{"compound": "B₂S₂O₉", "space_group": "C2", "system": "6 GPa", "method": "PBEsol+D3(BJ)", "harmonic mean of the directional hole effective masses [mₑ]": 2.267}
{"compound": "PbZnTe₂", "space_group": "I4̄2d", "method": "DFT (PBEsol)", "harmonic mean of the directional hole effective masses [mₑ]": 0.575}
{"compound": "C18H15BrF3NO", "space_group": "P1", "method": "rVV10", "remark": "doubtful: the cell isn't fully relaxed", "harmonic mean of the directional hole effective masses [mₑ]": 4.017}
{"compound": "KScS₂", "space_group": "P6₃/mmc", "method": "mTASK", "harmonic mean of the directional hole effective masses [mₑ]": 0.681}
{"compound": "Cd₃Zn₂STe₄", "space_group": "Cm", "system": "1 GPa", "method": "DFT-LDA", "harmonic mean of the directional hole effective masses [mₑ]": 0.149}
{"compound": "Zr3Ni4Sb2As2", "space_group": "I-42m", "method": "DFT (PBEsol)", "harmonic mean of the directional hole effective masses [mₑ]": 2.262}
{"compound": "C₁₆H₁₀HgN₄O₂", "space_group": "P1̄", "system": "1 GPa", "method": "rVV10", "remark": "doubtful", "harmonic mean of the directional hole effective masses [mₑ]": 1.454}
{"compound": "Sr3TiGeO7", "space_group": "I4mm", "method": "r2SCAN+rVV10", "harmonic mean of the directional hole effective masses [mₑ]": 1.569}
{"compound": "BiSeI", "space_group": "P2₁/m", "system": "biaxially strained by -1% in the (100) plane", "method": "r2SCAN+D3(BJ)", "harmonic mean of the directional hole effective masses [mₑ]": 2.125, "ΔE vs. the undeformed cell [meV/atom]": 0.962, "mean in-plane stress (negative in compression) [GPa]": -0.419}
{"compound": "BaGa2Al2O7", "space_group": "R32", "method": "N12", "remark": "doubtful", "harmonic mean of the directional hole effective masses [mₑ]": 6.427}
{"compound": "MnAl₂GeO₆", "space_group": "R3", "method": "r2SCAN meta-GGA", "remark": "doubtful", "harmonic mean of the directional hole effective masses [mₑ]": 4.200}
{"compound": "cubic In₂Ge₂O₇", "system": "biaxially strained by -1.5% in the (111) plane", "method": "DFT (PBEsol)", "harmonic mean of the directional hole effective masses [mₑ]": 1.822, "ΔE vs. the undeformed cell [meV/atom]": 4.696, "mean in-plane stress (negative in compression) [GPa]": -4.595}